fluorosilicate glass (SiOF) with 7% F (modelled as Si36F8O68), reaction Si-O + NH3 → Si-NH2 + H-O of one molecule with one Si-O bond, mean over 3 typical bonds; r2SCAN on r2SCAN+rVV10 geometries (remark: barely checked against measurements; the glass is a bond-switching model; probably about 0.2 eV too low, to judge by coupled cluster on molecules); E(TS) − E(free molecule) − E(empty glass) 1.71 eV